Simulation summary

| Compound | System | Method | Remark | Result |
|---|---|---|---|---|
| InGaZnO4 (amorphous) | O atom (neighbours Ga at 1.84 Å (which has 4 O), Zn at 1.93 Å (4 O), Zn at 2.05 Å (4 O); 2.95 Å from the defect) at an O vacancy (charge 0; the missing O was bonded to 1 Ga and 3 Zn; nearest metals Zn at 1.7 Å, Zn at 1.8 Å, Ga at 1.8 Å, Zn at 2.6 Å and In at 3.4 Å), spectral broadening 1 eV, measured ZnO peak used as the energy calibration standard | r²SCAN with half a core hole | not checked against measurements; a learned potential made the glass | peak cross-section of the O K-edge absorption (1st of 3 peaks) 1.12 Mb; peak cross-section of the O K-edge absorption (2nd of 3 peaks) 1.05 Mb; peak cross-section of the O K-edge absorption (3rd of 3 peaks) 0.47 Mb |
| amorphous 10:1:1 indium-gallium-zinc oxide | O atom (neighbours In at 2.17 Å (which has 6 O), In at 2.23 Å (6 O), In at 2.23 Å (6 O), In at 2.28 Å (5 O)), quenched sample no. 1, free of defects, convolved with a 1 eV broadening function, energies calibrated on the observed peak of ZnO | LAK with a full core hole on r²SCAN geometries | not checked against measurements; a learned potential made the glass | peak cross-section of the O K-edge absorption (1st of 2 peaks) 1.13 Mb; peak cross-section of the O K-edge absorption (2nd of 2 peaks) 0.92 Mb |
| amorphous 4:2:3 indium-gallium-zinc oxide | O atom (neighbours Ga at 1.89 Å (which has 4 O), Ga at 2.11 Å (5 O), In at 2.16 Å (5 O), Zn at 2.17 Å (4 O); 1.68 Å from the defect) at an O vacancy (charge +2; the missing O was bonded to 1 In, 1 Ga and 1 Zn; nearest metals Zn at 2.0 Å, Ga at 2.5 Å, In at 2.5 Å, Zn at 3.2 Å and Ga at 3.6 Å), spectral broadening 1 eV, measured ZnO peak used as the energy calibration standard | r²SCAN with a full core hole | not checked against measurements; a learned potential made the glass | peak cross-section of the O K-edge absorption (1st of 2 peaks) 1.60 Mb; peak cross-section of the O K-edge absorption (2nd of 2 peaks) 0.82 Mb |
| amorphous ternary oxide containing indium and gallium in a mole ratio of 1 to 1 | O atom (of a hydroxyl; neighbours In at 2.18 Å (which has 6 O), In at 2.19 Å (6 O); H at 0.981 Å; 0.98 Å from the defect) at interstitial H (charge +1; as a hydroxyl; nearest metals In at 2.7 Å, In at 2.7 Å, In at 2.7 Å, Ga at 3.0 Å and In at 3.3 Å), spectral broadening 1 eV, measured ZnO peak used as the energy calibration standard | r²SCAN with a full core hole | not checked against measurements; a learned potential made the glass | peak cross-section of the O K-edge absorption (1st of 3 peaks) 0.78 Mb; peak cross-section of the O K-edge absorption (2nd of 3 peaks) 1.00 Mb; peak cross-section of the O K-edge absorption (3rd of 3 peaks) 1.26 Mb |
| Ga2O3 (amorphous) | O atom (neighbours Ga at 1.86 Å (which has 4 O), Ga at 1.89 Å (5 O), Ga at 1.94 Å (5 O)), quenched sample no. 1, free of defects, convolved with a 1 eV broadening function, energies calibrated on the observed peak of ZnO | r²SCAN with half a core hole | not checked against measurements; a learned potential made the glass | peak cross-section of the O K-edge absorption (1st of 3 peaks) 1.27 Mb; peak cross-section of the O K-edge absorption (2nd of 3 peaks) 1.34 Mb; peak cross-section of the O K-edge absorption (3rd of 3 peaks) 0.43 Mb |
| amorphous 5:1:3 indium-gallium-zinc oxide | O atom (neighbours Zn at 1.98 Å (which has 4 O), In at 2.08 Å (5 O), In at 2.12 Å (5 O)), quenched sample no. 4, free of defects, convolved with a 1 eV broadening function, energies calibrated on the observed peak of ZnO | LAK with a full core hole on r²SCAN geometries | not checked against measurements; a learned potential made the glass | peak cross-section of the O K-edge absorption (1st of 4 peaks) 0.88 Mb; peak cross-section of the O K-edge absorption (2nd of 4 peaks) 0.82 Mb; peak cross-section of the O K-edge absorption (3rd of 4 peaks) 0.63 Mb; peak cross-section of the O K-edge absorption (4th of 4 peaks) 0.40 Mb |
| amorphous 5:1:6 indium-gallium-zinc oxide | O atom (neighbours Zn at 1.91 Å (which has 4 O), In at 2.12 Å (6 O), In at 2.22 Å (6 O), In at 2.51 Å (6 O)), defect-free melt-quenched model 3, after rearrangement to a lower-energy configuration, 1 eV broadening, energies calibrated against the measured peak of ZnO | r²SCAN with a full core hole | not checked against measurements; a learned potential made the glass | peak cross-section of the O K-edge absorption (1st of 4 peaks) 0.99 Mb; peak cross-section of the O K-edge absorption (2nd of 4 peaks) 0.82 Mb; peak cross-section of the O K-edge absorption (3rd of 4 peaks) 0.75 Mb; peak cross-section of the O K-edge absorption (4th of 4 peaks) 0.34 Mb |
| amorphous 2:1:1 indium-gallium-zinc oxide | O atom (neighbours Zn at 1.96 Å (which has 4 O), Zn at 1.99 Å (4 O), In at 2.15 Å (6 O), In at 2.16 Å (6 O)), defect-free melt-quenched model 4, after rearrangement to a lower-energy configuration, 1 eV broadening, energies calibrated against the measured peak of ZnO | LAK with a full core hole on r²SCAN geometries | not checked against measurements; a learned potential made the glass | peak cross-section of the O K-edge absorption (1st of 4 peaks) 0.90 Mb; peak cross-section of the O K-edge absorption (2nd of 4 peaks) 0.89 Mb; peak cross-section of the O K-edge absorption (3rd of 4 peaks) 0.77 Mb; peak cross-section of the O K-edge absorption (4th of 4 peaks) 0.34 Mb |
| In2O3 (amorphous) | O atom (neighbours In at 2.14 Å (which has 5 O), In at 2.14 Å (5 O), In at 2.15 Å (5 O), In at 2.23 Å (5 O)), quenched sample no. 4, free of defects, convolved with a 1 eV broadening function, energies calibrated on the observed peak of ZnO | LAK with a full core hole on r²SCAN geometries | not checked against measurements; a learned potential made the glass | peak cross-section of the O K-edge absorption (1st of 2 peaks) 1.00 Mb; peak cross-section of the O K-edge absorption (2nd of 2 peaks) 0.91 Mb |
| amorphous 1:3:2 indium-gallium-zinc oxide | O atom (of a hydroxyl; neighbours Ga at 1.86 Å (which has 4 O), In at 2.13 Å (5 O); H at 0.973 Å; 0.97 Å from the defect) at interstitial H (charge +1; as a hydroxyl; nearest metals Ga at 2.3 Å, Zn at 2.7 Å, In at 2.7 Å, Ga at 2.9 Å and In at 2.9 Å), spectral broadening 1 eV, measured ZnO peak used as the energy calibration standard | r²SCAN with half a core hole | not checked against measurements; a learned potential made the glass | peak cross-section of the O K-edge absorption (1st of 2 peaks) 1.60 Mb; peak cross-section of the O K-edge absorption (2nd of 2 peaks) 0.42 Mb |
| amorphous 3:1:2 indium-gallium-zinc oxide | O atom (neighbours Zn at 1.94 Å (which has 5 O), In at 2.12 Å (5 O), In at 2.31 Å (6 O), In at 2.33 Å (6 O)), quenched sample no. 1, free of defects, convolved with a 1 eV broadening function, energies calibrated on the observed peak of ZnO | LAK with a full core hole on r²SCAN geometries | not checked against measurements; a learned potential made the glass | peak cross-section of the O K-edge absorption (1st of 2 peaks) 1.06 Mb; peak cross-section of the O K-edge absorption (2nd of 2 peaks) 0.77 Mb |
| amorphous 1:1:2 indium-gallium-zinc oxide | O atom (neighbours Zn at 1.88 Å (which has 3 O), Zn at 2.09 Å (4 O), In at 2.13 Å (5 O), In at 2.26 Å (6 O); 2.23 Å from the defect) at an O vacancy (charge +2; the missing O was bonded to 1 Ga and 2 Zn; nearest metals Zn at 1.9 Å, Zn at 2.1 Å, Ga at 2.6 Å, Ga at 3.1 Å and Zn at 3.2 Å), spectral broadening 1 eV, measured ZnO peak used as the energy calibration standard | r²SCAN with half a core hole | not checked against measurements; a learned potential made the glass | peak cross-section of the O K-edge absorption (1st of 2 peaks) 1.19 Mb; peak cross-section of the O K-edge absorption (2nd of 2 peaks) 0.96 Mb |
| amorphous 1:2:1 indium-gallium-zinc oxide | O atom (neighbours Ga at 1.86 Å (which has 4 O), Zn at 1.99 Å (4 O), In at 2.24 Å (5 O)), quenched sample no. 3, free of defects, convolved with a 1 eV broadening function, energies calibrated on the observed peak of ZnO | r²SCAN with a full core hole | not checked against measurements; a learned potential made the glass | peak cross-section of the O K-edge absorption (1st of 3 peaks) 1.24 Mb; peak cross-section of the O K-edge absorption (2nd of 3 peaks) 0.82 Mb; peak cross-section of the O K-edge absorption (3rd of 3 peaks) 0.31 Mb |